Calculated properties

An O atom (bonded to 1 In and 3 Zn; 2.63 Å from the defect) at an O vacancy (charge 0; the missing O was bonded to 2 In and 2 Zn; nearest metals Zn at 1.5 Å, Zn at 1.6 Å, In at 2.3 Å, In at 2.6 Å and Zn at 2.9 Å) in amorphous indium-zinc oxide (1:2 In:Zn) was studied in HSE06 on r2SCAN geometries (remark: such values missed their lab check; a learned potential made the glass), where its ¹⁷O quadrupolar coupling constant C_Q equals 3.21 MHz.
V_O defect in the interface region of HfO2 on GaAs(110) (5.4 Å into the amorphous HfO2 from interface 1, the upper (110) face of GaAs against HfO2, at a site bonded to 3 Hf, Fermi level at the VBM of GaAs, against O2 molecules) was studied in HSE06 hybrid DFT (remark: one site in one model; not checked against measurements), where its formation energy, charge state +1 equals 5.42 eV and its formation energy, charge state 0 equals 6.48 eV.
Within optB86b-vdW on r2SCAN geometries, Cd solute in NbC (Fm-3m, cubic) (chemical potentials bounded by the elemental phases or spontaneous vacancy formation, competing compounds not considered) (remark: not checked against measurements; this route is in doubt) is found to have an equilibrium Ea for interstitial diffusion from the ground-state site, Nb-rich of 9.23 eV and an equilibrium Ea for interstitial diffusion from the ground-state site, C-rich of 9.35 eV.
the reaction SiHBr2* → SiHBr* + Br* on W(110) was studied in RPBE//rev-vdW-DF2 (remark: not checked against measurements), where its ΔE_rxn (species adsorbed separately) equals -1.07 eV.
A Hf atom (bonded to 5 O at 1.99 to 2.46 Å and 2 F at 2.16 to 2.26 Å; bonded to the added F; 0.7 Å into the orthorhombic Hf0.5Zr0.5O2 from the interface) at an O vacancy with added 2 F (charge 0; 0.7 Å into the orthorhombic Hf0.5Zr0.5O2 from the interface) in a stack of Hf0.5Zr0.5O2 (orthorhombic, (100) orientation) on SiO2 (amorphous) was studied in PBEsol ΔSCF on HSE06 geometries (remark: atoms' shifts narrowly missed their lab check; one small model of the interface; the alloy is an ordered stand-in; the frozen core made Hf's shifts 21% too large in test molecules), where its Hf 4f core-level shift from the average line within undefected orthorhombic-phase Hf0.5Zr0.5O2 equals 0.90 eV, its initial-state part of the Hf 4f shift relative to the mean line inside the orthorhombic Hf0.5Zr0.5O2 without the defect equals 0.69 eV and its final-state contribution to the Hf 4f core-level shift relative to the average line inside defect-free orthorhombic Hf0.5Zr0.5O2 equals 0.21 eV.
Within r2SCAN + Kubo-Greenwood on PBEsol geometries, Ni72Al18C10 in the amorphous state (melt-quenched, collinear FM start, phonons neglected, parallel-resistor sum over the spin channels) (remark: the same calculation in PBEsol missed its lab check on glasses; spin mixing could raise it; some light atoms bonded to each other; this functional tends to overestimate metals' moments; a learned potential made the glass) is found to have a residual dc resistivity of 97.0 uOhm cm.
Within r2SCAN+rVV10 on rev-vdW-DF2 geometries, an ordered monolayer of the amine C4H11N (R-NH2 → RNH2*, R = butyl) on adsorbate-free ZrN(100) (4.77 × 10¹⁴ molecules/cm², 1 per cell) (remark: not checked against measurements) is found to have an energy of reaction per attached molecule starting from the unfunctionalised substrate and the gas (negative if downhill) of -1.25 eV and a Φ_bare of 2.28 eV.
Within PBEsol on rescaled r2SCAN geometries, a free-standing (100) slab, 0.7 nm thick, of Ru2Si (Pnma, orthorhombic) (16 atomic layers thick, terminated on each side by Ru 0.18 Å above the next Si plane before relaxation, current in the [001] direction at 300 K) (remark: not checked against measurements; functionals differ widely on its moments) is found to have a ballistic electrical conductance per unit width with a rigid -0.2 eV shift of the Fermi level of 3.79 G₀/nm, a ballistic electrical conductance per unit width with a rigid -0.1 eV shift of the Fermi level of 2.86 G₀/nm, a ballistic electrical conductance per unit width with a rigid +0.1 eV shift of the Fermi level of 3.75 G₀/nm and a ballistic electrical conductance per unit width with a rigid +0.2 eV shift of the Fermi level of 2.85 G₀/nm.
The ligand transfer F* + Al(CH3)3 → CH3* + AlF(CH3)2, which hands CH3 to a top Al atom (originally bonded to 3 O and 3 F; already with 1 CH3 in place of as many F) on (0001) surface of fluorinated α-Al2O3, 15.3 F atoms/nm² (1.37 nm² surface cell) was studied in ωB97M-V//r2SCAN+rVV10 (remark: not checked against measurements; a surface atom is also pulled from its site; other bonds change too), where its ΔE from separated reactants to adsorbed products, prior to desorption equals 0.24 eV.
the reaction Rh(acac)(cod)* → Rh(cyclo[CH2CH2CHCHCH2CHCHCH])(acac)* + H* on Rh(111) precovered with 11.4 Al per nm² (1.57 nm² cell, acac: acetylacetonate, cod: 1,5-cyclooctadiene) was studied in RPBE//rev-vdW-DF2 (remark: the layer has a lower arrangement that the search missed; the search may have missed a lower arrangement of the layer; it binds differently on the clean surface), where its ΔEa,app (covered − clean), with gas-phase reference states equals -1.71 eV.
gaseous BH3(SMe2) (name: (dimethyl sulfide)trihydridoboron) was studied in binary-encounter-Bethe (BEB) theory on G0W0 levels//ωB97X-D3(BJ) (remark: not checked against measurements), where its electron-impact ionization rate constant (Maxwellian EEDF, Te = 2 eV) equals 3e-16 m³/s, its electron-impact ionization rate constant (Maxwellian EEDF, Te = 3 eV) equals 2.7e-15 m³/s, its electron-impact ionization rate constant (Maxwellian EEDF, Te = 5 eV) equals 1.8e-14 m³/s and its electron-impact ionization rate constant (Maxwellian EEDF, Te = 10 eV) equals 9.6e-14 m³/s.
perovskite-type BaZrO3 with 2 Gd and 1 vacancy, both on the Ba sublattice, per 8 formula units (energetically lowest arrangement found, zero-stress geometry, Pmm2, pseudocubic a ≤ b ≤ c (a shortest, c longest)) was studied in DFT-LDA (remark: the same calculation in PBEsol on the r2SCAN+rVV10 structure missed its lab check), where its ε∞ along a equals 4.79, its electronic dielectric constant ε∞ along b equals 4.88 and its clamped-ion dielectric constant in the c direction equals 4.87.
Within rev-vdW-DF2, the reaction Co(iPr-amd)2* + H* → Co(iPr-amd)* + HiPr-amd* on Co/Si-terminated CoSi(100) precovered with 10.2 H per nm² (1.56 nm² cell, HiPr-amd: N,N'-diisopropylacetamidine, iPr-amd: N,N'-diisopropylacetamidinate) (remark: the barrier may be far too high, as the path may not begin at the reactant's lowest pose; close to its periodic image, so may depend on the cell's size) is found to have a Co–N distance in the transition state, breaking bond of 3.10 Å, a TS N···H distance (bond formation) of 1.41 Å, a magnitude of the imaginary vibrational wavenumber at the saddle point, slab kept rigid of 995 1/cm, a Bader charge on the adsorbate in the transition state (net) of -0.73 e and a ZPE difference between transition state and initial state of -0.09 eV.
Within B2GP-PLYP-D3(BJ)//ωB97X-D3(BJ), the gas-phase dissociation NbCl4(OtBu) → NbCl4 + OtBu (remark: not checked against measurements) is found to have a bond cleavage energy at 0 K of 3.73 eV.
Within r2SCAN meta-GGA, a cobalt-for-silicon substitution in sinoite (Si2N2O) (M_tot = 4 μ_B at q = -1, M_tot = 3 μ_B at q = -2) is found to have a mass-weighted displacement ΔQ between charge states -1 and -2 of 1.18 amu^½ Å and a peak atomic displacement for the -1/-2 charge-state pair of 0.15 Å.
Within r2SCAN ΔSCF on r2SCAN+rVV10 geometries, a Cl atom (bonded to Ta, and to Ru of the surface; one of 2 alike) of intact adsorbed TaCl5 on Ru(0001), with a quarter layer of O in hcp hollows (2×2) (coverage 0.99 per nm²) (remark: not checked against measurements) is found to have a ΔEB(Cl 2p3/2) + Φ(adsorbate-free surface), relative to the average over 5 Cl bonded to Ta in gaseous TaCl5 of -1.96 eV, an initial-state part of the Cl 2p3/2 shift (relative to Cl bonded to Ta in gaseous TaCl5, a mean over 5 such atoms, after adding the adsorbate-free surface's work function) of 0.36 eV and a final-state (screening) part of the Cl 2p3/2 shift (relative to Cl bonded to Ta in gaseous TaCl5, a mean over 5 such atoms, after adding the adsorbate-free surface's work function) of -2.32 eV.
A boron-for-silicon substitution paired with a lanthanum-for-hafnium substitution in zircon-type HfSiO4 (most stable geometry for each charge state) was studied in HSE06 hybrid DFT (remark: not checked against measurements), where its lowest eigenvalue of the elastic dipole tensor in charge state 0 (positive for lattice expansion) equals 15.3 eV, its P2 (q = 0), elastic dipole tensor eigenvalue with P1 ≤ P2 ≤ P3 (positive for expansion) equals 16.2 eV and its P1 in the 0 charge state (elastic dipole principal values ordered P1 ≥ P2 ≥ P3, positive for dilatation of the crystal) equals 24.5 eV.
Si-H bond oxidation by H2O2 with HCl in aqueous solution, SiH2(GeH3)-H cluster model of SiGe (3 additional explicit water molecules, 1 M preassociated etchant, single-step oxidation) was studied in ωB97M-V/SMD//B3LYP-D4 (remark: this method missed its lab check), where its electronic energy of the reactant complex relative to the isolated reactants equals -18.8 kJ/mol and its ΔE_elec of the product complex vs. separated reactants equals -460.9 kJ/mol.
Within HSE06 hybrid DFT, C on N's site next to Mg on Al's site in wurtzite AlN (P63mc) (charge 0, spin 1, about Cs symmetry, nucleus: Al with 3 N at 1.85 to 1.88 Å and 1 C at 2.01 Å, 2.01 Å from the atom with the most spin, mean of 2 alike) (remark: the ground state is unsure; the isotropic part lacks core polarization) is found to have an aluminum-27 A-tensor principal value closest to zero of 9.10 MHz, a ²⁷Al principal hyperfine constant Aii (middle in magnitude) of -12.2 MHz and a largest-magnitude principal component of A(²⁷Al) of -12.6 MHz.
Rhenium diffusion by exchange with a vacancy in NiAl (Pm-3m, cubic) (substituting for Ni, as a complex with a vacant Ni site) was studied in RPBE on r2SCAN geometries (remark: the same calculation in r2SCAN missed its lab check), where its Q at fixed vacancy concentration equals 3.28 eV.
A C atom (bonded to 3 C and Hf; one of 2 alike) of intact adsorbed Hf(MeCp)2Me(OMe) on uncovered (110) face of molybdenum (coverage 0.65 × 10¹⁴ cm⁻²) was studied in r2SCAN+rVV10 (remark: partly dissociated, with a bond stretched by over 18%; at best metastable, as a reacted form is lower), where its d_min(C–C) equals 1.41 Å, its maximum C–C bond length equals 1.48 Å, its r(C-Hf) equals 2.61 Å and its vertical position with respect to the top non-H surface atom prior to adsorption equals 3.6 Å.
Within PBE0-D3(BJ) on r2SCAN+rVV10 geometries, the reaction Ga-O + CH3OH → Ga-OCH3 + H-O of one molecule with one Ga-O bond in amorphous InGaZnO4 (at one 2.01 Å bond picked as typical, with the attacked Ga bonded to 5 O, and the leaving O to 2 Ga and 2 Zn at angles of 89°, 106° and 126° to the bond) (remark: the same calculation in r2SCAN+rVV10 missed its lab check on reaction energies; a learned potential made the glass; other bonds change too; the search is unsure in glasses with a metal; the molecule falls apart with no barrier; includes a lasting rearrangement of the glass) is found to have a net reaction energy E_rxn (reference: molecule in vacuum and empty glass matrix, negative values favorable) of 1.42 eV.
Within rev-vdW-DF2 on r2SCAN+rVV10 geometries, one Ar atom on free-standing monolayer 1H-WSe2 with two Se vacancies, one in each face and as close as they can be (remark: r2SCAN+rVV10 missed its lab check on the few such cases measured; bonds of the sheet break open; new bonds form within the sheet; partly strain, at r2SCAN+rVV10's lattice constant) is found to have a permeation transition-state energy relative to the gas phase of 5.55 eV and a permeation barrier height E(TS) − E(physisorbed) of 5.69 eV.
An aluminum-for-silicon substitution paired with a carbon antisite on the silicon site in β-SiC (3C polytype, charge 0, spin 1/2, about Cs symmetry, nucleus: Al with 4 C at 1.95 to 2.19 Å, part of the defect, 2.19 Å from the atom with the most spin) was studied in HSE06 hybrid DFT (remark: the isotropic part lacks core polarization), where its ²⁷Al isotropic hyperfine coupling constant equals -44.4 MHz and its ²⁷Al dipolar hyperfine coupling b (A∥ = a_iso + 2b) equals 13.0 MHz.
rock salt Al0.75Sc0.25N with P on 2.08% of the anion sites (stress-free, one quasi-random Al36Sc12PN47 cell) was studied in HSE06 on r2SCAN+rVV10 geometries (remark: this method missed its lab check), where its calculated energy gap (counting any defect levels) equals 2.72 eV.
Within r2SCAN ΔSCF, an O atom (neighbours Ga at 1.81 Å (which has 4 O), Ga at 1.82 Å (4 O), Zn at 2.07 Å (4 O); 3.41 Å from the defect) at an O vacancy (charge 0; the missing O was bonded to 2 Ga and 1 Zn; nearest metals Ga at 1.2 Å, Ga at 1.6 Å, Zn at 2.5 Å, Ga at 3.1 Å and Ga at 3.3 Å) in amorphous gallium-zinc oxide (5:1 Ga:Zn) (remark: not checked against measurements; a learned potential made the glass) is found to have an O 1s core-level binding energy shift relative to the O average in the defect-free film of -0.35 eV.
Sulfur on a lattice site paired with the hydrogen interstitial in diamond (C) (charge 0, spin 1/2, about Cs symmetry, nucleus: C with 4 C at 1.54 to 1.57 Å, 2.8 Å from the atom with the most spin) was studied in r2SCAN on HSE06 geometries, where its spin density integrated over the atom's Voronoi cell equals 0.010 electrons.
A surface Ti atom (bonded to 8 Si, and to F of the adsorbate; 0.1 Å above the adsorbate-free surface's top heavy atom) beside reacted CF2 (split into CF (on Si and Ti) and F (on Ti)) on clean C54-TiSi2(001) slab (coverage 0.64 × 10¹⁴ cm⁻²) was studied in r2SCAN ΔSCF on r2SCAN+rVV10 geometries (remark: its lab check passed, but had no case like this; the thin slab distorts; the surface is metastable, as it has a lower form; its calibration, in a metal, may not carry over; other products may be lower), where its BE(Ti 2p3/2) relative to the Fermi edge with single-line experimental calibration equals 454.57 eV.
Within r2SCAN meta-GGA, wurtzite AlN with Mg on 8.33% of the cation sites and Si on 8.33% of the cation sites ((0001) film at -2% biaxial strain, one quasi-random Al40Mg4Si4N48 cell, uniform polarization reversal through the layered hexagonal structure) (remark: the same calculation in r2SCAN+rVV10 missed its lab check; real films switch at far lower fields) is found to have a forward-switching intrinsic Ec, from the steepest gradient of the energy–polarization path of 46.3 MV/cm and an intrinsic coercive field from the maximum slope of the switching path, backward of 45.9 MV/cm.
the product complex of the gas-phase ligand exchange MoOF4 + Al(N(CH3)2)3 → MoO(N(CH3)2)F3 + Al(N(CH3)2)2F (singlet) was studied in PBE0-D3(BJ)//ωB97X-D3(BJ) (remark: not checked against measurements), where its 298 K enthalpy referenced to the isolated reactants equals -209.7 kJ/mol.
Within r2SCAN+rVV10, a free-standing (110) slab of tetragonal (P42/nmc) Hf0.5Zr0.5O2 with 6 cation layers (planes indexed in a 3.6 × 3.6 × 5.2 Å lattice, alternating hafnium and zirconium planes, oxygen adatoms bound as peroxide at 2 per 26 Å² on each face) (remark: not checked against measurements; it may have no barrier to the lower form; only metastable) is found to have a percent change in the distance between cation planes 1 and 2 with respect to the bulk (counting inward from each surface and averaging the two) of -0.6 %, a percent change in the distance between cation planes 2 and 3 with respect to the bulk (counting inward from each surface and averaging the two) of 0.0 % and a percent change in the distance between cation planes 3 and 4 with respect to the bulk (counting inward from each surface and averaging the two) of 0.0 %.
A Ga atom (bonded to 4 O; 2.42 Å from the defect) at interstitial H (charge -1; as a hydroxyl; nearest metals Zn at 2.4 Å, Ga at 2.4 Å, Zn at 2.4 Å, Zn at 2.7 Å and Ga at 3.1 Å) in amorphous In-Ga-Zn-O (In:Ga:Zn = 2:1:3) was studied in HSE06 on r2SCAN geometries (remark: such values missed their lab check; a learned potential made the glass; it may ionize in a larger cell; metals trap two of the electrons, and in HSE06 such forms are almost never as stable as charge +1), where its C_Q(⁷¹Ga) equals 25.3 MHz.